r²SCAN+rVV10 with HSE06 band edges run on W(110) (Im-3m) on a tetragonal Ba2SnO4(001) substrate (remark: this method failed a lab check: a barrier's change between two metals on one substrate) finished: Ec − EF at the interface = 0.522 eV, EF − Ev at the interface = 3.90 eV
r²SCAN+rVV10 with HSE06 band edges run on hexagonal Co(0001) on a cubic CdF2(111) substrate, lattice match 2 (remark: this method failed a lab check: a barrier's change between two metals on one substrate) finished: Ec − EF at the interface = 0.604 eV, EF − Ev at the interface = 4.62 eV
r²SCAN+rVV10 with HSE06 band edges run on Sb2Te3 monolayer in contact with Ti3C2Cl2 (remark: this method failed a lab check: a barrier's change between two contacts, against spectra) finished: Ec − EF at the interface = 0.146 eV, EF − Ev at the interface = 0.588 eV
r²SCAN+rVV10 with HSE06 band edges run on Cmcm Hf3AlN(001) on P63mc AlN(10-10) (remark: this method failed a lab check: a barrier's change between two metals on one substrate) finished: Ec − EF at the interface = 2.42 eV, EF − Ev at the interface = 3.23 eV